Computed values

| crystal | space group | case | method | result | measured |
|---|---|---|---|---|---|
| SnGeSi6 | Cm | - | GGA-PBEsol | calculated band gap 0.17 eV | - |
| GaCu2AgO4 | I-42m | - | PBEsol+SOC | magnetic moment 0.24 Bohr magnetons per atom | - |
| InWN3 | R3c | - | r²SCAN | calculated band gap 1.87 eV | - |
| CdMgSSe | Pmm2 | - | BLYP+D3 | calculated direct gap Eg,dir 1.818 eV | - |
| beta-Sn | I4_1/amd | -1% biaxial strain in the (110) plane | r²SCAN | resistivity ρ at 300 K 10.0 μΩ-cm | unstrained Sn (body-centered tetragonal, I41/amd): resistivity 11 μΩ cm (293 K) |
| Al3InAs4 | Amm2 | on the lattice of InAl3P4 | HSE | calculated direct gap Eg,dir 1.800 eV | - |
| La4As3Sb | Cmmm | - | PET-OMAD-S (machine-learned potential) | incompressibility 62 GPa | - |
| AlCa3O | Pm-3m | +0.5% uniaxial strain along [110] | r²SCAN | density of states N(E) averaged over approximately EF ± 0.2 eV 0.636 states/eV per atom | - |